DFT results

compound & symmetry & system & functional & remark & result \\
\hline
4H-carborundum & - & interstitial carbon, total spin moment of 2 μB in the 0 charge state and 1 μB in the -1 charge state, with a metastable structure in the -1 charge state & HSE06 & the spin is unsure; such values missed their lab check & emission FWHM at 0 K for hole capture in charge state -1 0.41 eV \\
amorphous In-Ga-Zn-O (In:Ga:Zn = 5:1:3) & - & In atom (neighbours O at 2.07, 2.10, 2.12, 2.15 and 2.29 Å; nearest metal In at 3.21 Å; 3.31 Å from the defect) at an O vacancy holding one H (charge 0; as H on metal; the missing O was bonded to 2 In, 1 Ga and 1 Zn; nearest metals In at 2.0 Å, In at 2.0 Å, In at 2.6 Å, In at 3.3 Å and Ga at 3.5 Å) & HSE06 on r2SCAN geometries & a learned potential made the glass; the structure isn't a minimum in HSE06; it may ionize in a larger cell; this form is never the stable one in HSE06 & local s spin magnetization inside the PAW sphere 0.006 electrons; p-projected spin density integrated over the atomic PAW sphere 0.001 electrons; d contribution to the atomic spin moment inside the PAW sphere 0.000 electrons \\
the gas-phase dissociation GaMeCl → GaMe + Cl & - & - & CCSD(T)//ωB97X-D3(BJ) & not checked against measurements & BDE at 0 K 2.85 eV \\
the reaction Rh(CH2CCH2)(CO)2* → Rh(CO)2* + CH2CCH2* on Si-terminated MnP-type RhSi(011) (axes b < a < c) & - & - & rev-vdW-DF2 & this method puts whole depositions too far uphill & energy of reaction with all species adsorbed separately 0.08 eV \\
Si-Si scission by HF(aq) (Si model cluster: SiH2(OH)-SiH(SiH3)2) & - & 1 M etchant, 3 more waters treated explicitly, associative channel & LC-ωPBE-D3(BJ)/SMD//B3LYP-D4 & this method missed its lab check & Gibbs free energy of the product complex relative to the separated reactants at 25 °C -75.9 kJ/mol \\
near-interfacial V_O in an amorphous Al2O3/In3GaZn2O8 bilayer, both layers amorphous & - & 0.6 Å into the amorphous In3GaZn2O8 from interface 2, total charge +1, reaction: H in the O vacancy → the vacancy + H on a nearby anion & r²SCAN & one path at one site in one model; not checked against measurements & forward energy barrier 1.51 eV \\
gas-phase reaction Rh(MeCp)(chd) → Rh(cyclo[CH2CHCHCHCHCH]) + MeCpH & - & MeCpH: 1-methylcyclopentadiene, chd: 1,3-cyclohexadiene & r2SCAN+rVV10//PBE0-D3(BJ) & the same calculation in ωB97M-V missed its lab check on main-group barriers; the saddle lies below the separated products & activation enthalpy at 298 K (one step) 263.6 kJ/mol \\
amorphous In-Ga-Zn-O (In:Ga:Zn = 2:1:2) & - & O atom (of a hydroxyl; neighbours Ga at 1.96 Å (which has 5 O), In at 2.25 Å (6 O), In at 2.43 Å (5 O); H at 0.991 Å; 0.99 Å from the defect) at interstitial H (charge -1; as a hydroxyl; nearest metals Ga at 2.3 Å, In at 2.4 Å, In at 2.6 Å, Zn at 2.7 Å and In at 2.9 Å) & HSE06 on r2SCAN geometries & such values missed their lab check; a learned potential made the glass; metals trap two of the electrons, and in HSE06 such forms are almost never as stable as charge +1 & ¹⁷O QCC (C_Q) -4.82 MHz; η (EFG) 0.74 \\
B at the Σ11 (332)[1-10] symmetric tilt grain boundary in bcc Mo & - & one solute atom per 0.93 nm² & RPBE & the same calculation in r2SCAN missed its lab check & solute binding energy at the most stable site relative to an interstitial site in bulk Mo, negative if bound -2.07 eV \\
CrO3(OH)- + Cl- + H+ = CrO3Cl- + H2O (aqueous) & - & - & ωB97M-V/C-PCM//B3LYP-D4 with no outer waters and a literature proton hydration energy & not checked against measurements, and ωB97M-V/SMD's mean absolute error on binding constants is 8.1 log units & log K at 25 °C 3.7 \\
gas-phase dissociation MoO2Cl(NMe2) → MoOCl(NMe2) + O & - & - & ωB97M-V//ωB97X-D3(BJ) & not checked against measurements; a ground state's spin is unsure & BDE at 0 K 6.28 eV \\
B3 aluminum monophosphide & - & carbon interstitial & DD-RSH-CAM & a lower state may be missing; this method missed its lab check & (+1/+2) level relative to the valence band maximum 0.32 eV; (+1/+2) level's depth below the conduction band minimum 2.17 eV; (0/+1) level relative to the valence band maximum 0.97 eV; (0/+1) level's depth below the conduction band minimum 1.52 eV; (-1/0) level relative to the valence band maximum 1.92 eV; (-1/0) level's depth below the conduction band minimum 0.57 eV \\
gas-phase reaction MoO(OtBu)4 → MoO(OtBu)3 + OtBu & - & - & a collision-limit estimate on ωB97M(2)//PBE0-D3(BJ) & not checked against measurements & upper-limit estimate of log10(k∞ / s⁻¹) at T = 200 °C -7.5; upper-limit estimate of log10(k∞ / s⁻¹) at T = 300 °C -2.5; upper-limit estimate of log10(k∞ / s⁻¹) at T = 400 °C 1.1 \\
wet-etch reaction in which HF2⁻(aq) splits the Si-Cl bond at a residual Cl site of SiO2 represented by the cluster Si(OSiH3)3-Cl & - & 1 M etchant, 3 more waters treated explicitly, associative channel & ωB97M-V/SMD//B3LYP-D4 & this method missed its lab check & Gibbs free energy barrier at 25 °C (largest rise from the reactants or any preceding minimum) 39.3 kJ/mol; common logarithm of the transition-state theory (TST) rate per bond per second in 1 molar etchant at 25 °C 5.9; decimal logarithm of the second-order Eyring rate coefficient per bond in dm³ mol⁻¹ s⁻¹ at 25 °C and infinite dilution 5.9 \\
hexagonal Ru (elemental ruthenium) & #194 & migration of a substitutional Ga impurity atom into a neighboring V_Ru, 2.64 Å hop along (0.33, 0.67, 0.5) in fractional coordinates & PBEsol & not checked against measurements & saddle-point energy relative to the initial state 0.75 eV \\
initially unpassivated, dimerized silicon (100) in the buckled p(2×2) structure, after adsorbing 1.7 fluorine atoms per nm² & - & surface area of 1.18 nm² per cell & RPBE//r2SCAN+rVV10 & r2SCAN+rVV10 missed its lab check on level shifts & modification-induced vacuum level shift, measured against the potential deep inside the slab 0.30 eV \\
Ir & Fm-3m & I trapped at a vacancy, I next to 12 Ir, including the vacancy's formation, I taken from HI with release of H2 & RPBE on rescaled r2SCAN geometries & not checked against measurements & heat of solution without zero-point correction 4.75 eV; energy of dissolution (r2SCAN ZPVE included) 4.77 eV \\
Cu_6 cluster on the clean GaAs(110) surface & - & lowest-energy structure found, unreacted with the surface & PBEsol & the same calculation in r2SCAN+rVV10 missed its lab check; may include a change of the surface itself; an atom lies within the surface; a larger cell may hold a lower, longer shape; rests on an intact structure that is metastable against reacting with the surface & energy to remove one atom from the cluster as an isolated adatom 0.68 eV \\
amorphous organosilicate dielectric (SiCOH) averaging 0.33 methyl groups per silicon atom (simulated as Si30C10O55H30) & - & one CO molecule & PBE0-D3(BJ) on r2SCAN+rVV10 geometries & not checked against measurements; the glass is a bond-switching model; in some cells the gas only turns or shifts at the saddle, or the top is approximate, as no saddle converged, or a lower path may be missing & energy barrier for permeation from the gas phase to the highest saddle point on the most favourable path through the glass, median across 5 simulation cells 0.45 eV \\
single gas-phase pair of neutral C and Bi atoms & - & lowest-energy electronic solution found & scalar-relativistic r2SCAN & - & energy of the HOMO with the atoms 1.8 Å apart -6.27 eV; energy of the HOMO with the atoms 2 Å apart -5.93 eV \\
a shorted capacitor of tetragonal (P4mm) PbTiO3 (001) between Pt(001) electrodes & - & 9 cation planes thick, ending in PbO, fcc Pt strained to fit the film, abrupt single-domain model & RPBE on r2SCAN+rVV10 geometries & the same calculation in HSE06 missed its lab check; the film is so thin that its interfaces distort its middle & n-type SBH (polarization away from the interface) 1.09 eV; electron SBH at the interface on the head side of the polarization vector 0.82 eV; p-type SBH (polarization away from the interface) 0.67 eV; EF − EV at the interface that the polarisation points towards 0.93 eV \\
Gd-substituted polar orthorhombic ZrO2 with Gd on 6.25% of cation sites and 1.56% of the O sites vacant to compensate it & - & coherent with the (111) plane of the polar phase at +1% biaxial strain, in its own most stable orientation, one SQS supercell (Zr30Gd2O63) & HSE06 on r2SCAN+rVV10 geometries & not checked against measurements; 4f levels left out & calculated VBM–CBM gap (counting any defect levels) 5.05 eV \\
H-covered diamond(111) & - & reaction CH3(g) + H* → CH4(g) (abstraction by a radical) at a surface C atom, 0.88 nm² cell & r2SCAN+rVV10 & not checked against measurements & reactant adsorption energy (negative if bound) -0.12 eV; reaction energy from separated reactants to separated products -0.28 eV; reaction energy ΔE, separated reactants → adsorbed products (before desorption) -0.43 eV; energy needed to release the adsorbed product into the gas phase 0.15 eV \\
amorphous In-Ga-O with In:Ga = 2:1 & - & O atom (bonded to 2 In and 1 Ga; 3.58 Å from the defect) at an O vacancy holding one H (charge +1; as H on metal; the missing O was bonded to 1 In and 2 Ga; nearest metals Ga at 2.1 Å, Ga at 2.5 Å, In at 3.1 Å, Ga at 3.2 Å and Ga at 3.6 Å) & LAK on r2SCAN geometries & such values missed their lab check; a learned potential made the glass & ¹⁷O QCC (C_Q) 3.82 MHz \\
GaN (wurtzite), Li content 4.17% and Zr content 8.33% of cation sites & - & relaxed lattice parameters and positions (zero stress), one Ga42Zr4Li2N48 SQS, no configurational averaging & r2SCAN+rVV10 & not checked against measurements & lattice parameter a 3.216 Å; lattice parameter c 5.196 Å \\
dissociative electron attachment to gas-phase RhHCl2 yielding Cl⁻ and RhHCl & - & - & B2GP-PLYP-D3(BJ)//ωB97X-D3(BJ) & not checked against measurements; a ground state's spin is unsure & 0 K thermochemical threshold energy -0.65 eV \\
additional F atom in a-Mo2C & - & no ZPVE, mean of per-cell values & PBEsol on rescaled r2SCAN geometries & not checked against measurements; an unconverged hop may be higher; for H in metallic glasses such barriers are mostly above the measured ones; a learned potential made the glass & Ea for permeation from F2(g) per atom 0.53 eV \\
pseudomorphic Mo on Re(0001) & - & 3 monolayers & r2SCAN+rVV10 & - & work function 5.01 eV; nearest-neighbor distance from the first layer to substrate Re 2.76 Å; QTAIM (Bader) charge per atom of the first layer 0.19 e; size of the outermost atomic layer's Hirshfeld spin moment, per atom 0.00 Bohr magnetons; d-band center (εd) of the topmost layer relative to EF -0.06 eV \\
gas-phase reaction GaMe2(NiPr2) → GaMe2 + NiPr2 & - & - & ωB97M-V//PBE0-D3(BJ) & not checked against measurements & bond dissociation enthalpy (BDE) at 298 K 326.3 kJ/mol; reaction Gibbs energy, ΔrG, at T = 298 K and p = 1 bar 267 kJ/mol; reaction Gibbs energy, ΔrG, at T = 500 K and p = 1 bar 227 kJ/mol; reaction Gibbs energy, ΔrG, at T = 700 K and p = 1 bar 188 kJ/mol \\
O_i at the (101) twin boundary in TiSi2 (C54) & - & solute loading 2.49 atoms nm⁻², a the shortest axis, c the longest & PBEsol + Landauer transport & the same calculation in r2SCAN missed its lab check on pure metals' clean boundaries; may not be converged & solute contribution to the specific grain boundary resistance 0.363 fΩ m²; AR 1.33 fΩ m²; average reflection probability R 46.2 %; Landauer conductance per unit area 0.3463 ×10¹⁵ S/m² \\
a free-standing (0001) film of 2 cation layers cut from wurtzite (P63mc) AlN & - & 2×2 cell, with 1 × (N³⁻ added on the positive face and N³⁻ taken off on the negative face) per 33 Å² cell, faces named by its polarization as cut & r2SCAN+rVV10 & not checked against measurements; unsure, as the film's gap is nearly or fully closed in r2SCAN+rVV10; the film left that phase as it relaxed, and what it became depends on the search; rough & energy of an S = 1 state with respect to the S = 0 state 0.4 eV \\
amorphous SiO2 with 4.1 OH/nm² & - & tricarbonyl(trimethylenemethane)ruthenium adsorbed, A = 1.45 nm² per cell & optB88-vdW//r2SCAN+rVV10 & not checked against measurements; one patch of a glass that a learned potential made; the reference surface relaxed to a lower form; the slab has a lower form & adsorption energy of the intact molecule, negative when bound -1.06 eV \\